DFT results

crystal	case	functional	remark	result
the reaction CH3NH2* → CH3NH* + H* on Si-terminated TiSi(210) (axes b < c < a)	-	optB88-vdW//rev-vdW-DF2	not checked against measurements	reaction energy with each species adsorbed separately 0.26 eV
amorphous Al2O3 with 7.2 OH/nm²	reaction O-H* + MoCl5 → O-MoCl4* + HCl at a full inhibitor layer of acetic acid (bound by AcOH + OH* → C2H3O2* + H2O; 5.4 per nm²), less one molecule per cell,, 1.11 nm² supercell	r2SCAN+rVV10	not checked against measurements; a surface atom is drawn up, over an unknown barrier; one patch of a glass that a learned potential made; the reference layer relaxed to a lower form; the slab has a lower form	final-state energy with products adsorbed, relative to reactants at infinite separation -0.54 eV; reaction energy to the fully separated products, referenced to the separated reactants 0.03 eV
CH3O* dissociation to HCHO* and H* on Mo/Si-terminated t-MoSi2(110)	-	RPBE//rev-vdW-DF2	not checked against measurements	reaction energy with each species adsorbed separately 0.34 eV
cleavage of fluorine from surface-bound SiFI3, with SiI3 and F both staying adsorbed, on C54-TiSi2(111) terminated by silicon	-	r2SCAN+rVV10//rev-vdW-DF2	not checked against measurements	reaction energy with each species adsorbed separately -0.60 eV